Simulation summary

Calculations on LiBeP [P63mc] (bands: r2scan, direction: fastest, kelvin: 300, field: 100, length: 50) with Monte Carlo on r²SCAN's valleys yield a maximum of the electron velocity–field curve of 1.42 10⁷ cm/s, a field E at which electron vd reaches 90% of v_max of 190 kV/cm, a percentage fall in electron velocity from its maximum on doubling the field of 11 %, an electron vd (100 kV/cm) of 1.05 10⁷ cm/s, an ensemble-averaged electron energy at a field strength of 100 kV/cm of 0.082 eV and a transient electron drift velocity averaged over the initial 50 nm at 100 kV/cm of 1.00 10⁷ cm/s.
Calculations on gallium monoselenide [C2/m] (bands: hse06, direction: fastest, kelvin: 300, field: 100, length: 50, height: 0.06) with ensemble Monte Carlo (on r²SCAN's valleys corrected by HSE06, with an input set by hand) (remark: with an input chosen by hand) yield a maximum of the electron velocity–field curve of 0.64 10⁷ cm/s, a field E at which electron vd reaches 90% of v_max of 57 kV/cm, a percentage fall in electron velocity from its maximum on doubling the field of 10 %, an electron vd (100 kV/cm) of 0.64 10⁷ cm/s, an ensemble-averaged electron energy at a field strength of 100 kV/cm of 0.171 eV and a transient electron drift velocity averaged over the initial 50 nm at 100 kV/cm of 0.74 10⁷ cm/s.
With ensemble Monte Carlo (on r²SCAN's valleys corrected by HSE06), we obtain for lithium selenoindate [Fd3̄m] (bands: hse06, direction: fastest, kelvin: 300, field: 100, length: 50) a maximum of the electron velocity–field curve of 0.99 10⁷ cm/s, a field E at which electron vd reaches 90% of v_max of 140 kV/cm, a field E_peak of maximum electron drift velocity of 200 kV/cm, a percentage fall in electron velocity from its maximum on doubling the field of 27 %, an electron vd (100 kV/cm) of 0.69 10⁷ cm/s and an ensemble-averaged electron energy at a field strength of 100 kV/cm of 0.068 eV.
Calculations on LiAgBeSiTe₄ [I4̄] (bands: hse06, direction: fastest, kelvin: 300, field: 100, length: 50) with ensemble Monte Carlo (on r²SCAN's valleys corrected by HSE06) yield a maximum of the electron velocity–field curve of 0.64 10⁷ cm/s, a field E at which electron vd reaches 90% of v_max of 63 kV/cm, a percentage fall in electron velocity from its maximum on doubling the field of 15 %, an electron vd (100 kV/cm) of 0.64 10⁷ cm/s, an ensemble-averaged electron energy at a field strength of 100 kV/cm of 0.112 eV and a transient electron drift velocity averaged over the initial 50 nm at 100 kV/cm of 0.68 10⁷ cm/s.
With ensemble Monte Carlo (on r²SCAN's valleys corrected by HSE06), we obtain for ZnIn2Se3 [R3m] (bands: hse06, direction: fastest, kelvin: 300, field: 100, length: 50) a maximum of the electron velocity–field curve of 1.12 10⁷ cm/s, a field E at which electron vd reaches 90% of v_max of 16 kV/cm, a field E_peak of maximum electron drift velocity of 23 kV/cm, a percentage fall in electron velocity from its maximum on doubling the field of 32 %, an electron vd (100 kV/cm) of 0.44 10⁷ cm/s and an ensemble-averaged electron energy at a field strength of 100 kV/cm of 0.521 eV.
With ensemble Monte Carlo (on r²SCAN's valleys corrected by HSE06), we obtain for chalcopyrite silver indium disulfide (bands: hse06, direction: fastest, kelvin: 300, field: 100, length: 50) a maximum of the electron velocity–field curve of 2.08 10⁷ cm/s, a field E at which electron vd reaches 90% of v_max of 29 kV/cm, a transient electron drift velocity averaged over the initial 50 nm at 100 kV/cm of 3.11 10⁷ cm/s and a μe along the field (Monte Carlo) of 950 cm2/V·s.
With ensemble Monte Carlo (on r²SCAN's valleys corrected by HSE06), we obtain for Ga₂Se₅ [C2] (bands: hse06, direction: fastest, kelvin: 300, field: 100, length: 50) a maximum of the electron velocity–field curve of 0.70 10⁷ cm/s, a field E at which electron vd reaches 90% of v_max of 78 kV/cm, a field E_peak of maximum electron drift velocity of 110 kV/cm, a percentage fall in electron velocity from its maximum on doubling the field of 25 %, an electron vd (100 kV/cm) of 0.70 10⁷ cm/s and an ensemble-averaged electron energy at a field strength of 100 kV/cm of 0.138 eV.
Calculations on CdI [R3m] (bands: hse06, direction: fastest, kelvin: 300, field: 100, length: 50, screening: 0.0362) with ensemble Monte Carlo (on r²SCAN's valleys corrected by HSE06, with an input set by hand) (remark: with an input chosen by hand) yield a maximum of the electron velocity–field curve of 0.51 10⁷ cm/s, a field E at which electron vd reaches 90% of v_max of 14 kV/cm, a field E_peak of maximum electron drift velocity of 20 kV/cm, a percentage fall in electron velocity from its maximum on doubling the field of 26 %, an electron vd (100 kV/cm) of 0.26 10⁷ cm/s and an ensemble-averaged electron energy at a field strength of 100 kV/cm of 0.453 eV.
Calculations on ZnBeS₂ [Pna2₁] (bands: hse06, direction: fastest, kelvin: 300, field: 100, length: 50) with ensemble Monte Carlo (on r²SCAN's valleys corrected by HSE06) (remark: with couplings borrowed from higher states) yield a maximum of the electron velocity–field curve of 1.16 10⁷ cm/s, a field E at which electron vd reaches 90% of v_max of 200 kV/cm, a percentage fall in electron velocity from its maximum on doubling the field of 11 %, an electron vd (100 kV/cm) of 0.77 10⁷ cm/s, an ensemble-averaged electron energy at a field strength of 100 kV/cm of 0.059 eV and a transient electron drift velocity averaged over the initial 50 nm at 100 kV/cm of 0.75 10⁷ cm/s.
Calculations on ordered In₀.₅Ga₀.₅S [R3m] (bands: hse06, direction: fastest, kelvin: 300, field: 100, length: 50, height: 0.8) with ensemble Monte Carlo (on r²SCAN's valleys corrected by HSE06, with an input set by hand) (remark: with an input chosen by hand) yield a maximum of the electron velocity–field curve of 1.24 10⁷ cm/s, a field E at which electron vd reaches 90% of v_max of 50 kV/cm, a field E_peak of maximum electron drift velocity of 74 kV/cm, a percentage fall in electron velocity from its maximum on doubling the field of 30 %, an electron vd (100 kV/cm) of 1.14 10⁷ cm/s and an ensemble-averaged electron energy at a field strength of 100 kV/cm of 0.319 eV.
Calculations on ordered Cd₀.₇₅Zn₀.₂₅S [I4̄2m] (bands: hse06, direction: fastest, kelvin: 300, field: 100, length: 50) with ensemble Monte Carlo (on r²SCAN's valleys corrected by HSE06) yield a maximum of the electron velocity–field curve of 2.01 10⁷ cm/s, a field E at which electron vd reaches 90% of v_max of 49 kV/cm, a field E_peak of maximum electron drift velocity of 63 kV/cm, a percentage fall in electron velocity from its maximum on doubling the field of 33 %, an electron vd (100 kV/cm) of 1.58 10⁷ cm/s and an ensemble-averaged electron energy at a field strength of 100 kV/cm of 1.142 eV.
With Monte Carlo on r²SCAN's valleys, we obtain for ordered Hg₀.₅Zn₀.₅Se₀.₅S₀.₅ [I2₁2₁2₁] (bands: r2scan, direction: fastest, kelvin: 300, field: 100, length: 50) a maximum of the electron velocity–field curve of 2.10 10⁷ cm/s, a field E at which electron vd reaches 90% of v_max of 17 kV/cm, a transient electron drift velocity averaged over the initial 50 nm at 100 kV/cm of 4.22 10⁷ cm/s and a μe along the field (Monte Carlo) of 1300 cm2/V·s.